DFT results

With HSE06 hybrid DFT, we obtain for the (11-20) surface of RbScHgBr6 [P312] (10.6 Å film) an ionization potential of 7.65 eV.

With vdW-DF-C09, we obtain for an ultrathin sheet of W2SnS5Te [Cm] (2-layer-thick film) (remark: doubtful) an ionization potential of 5.78 eV.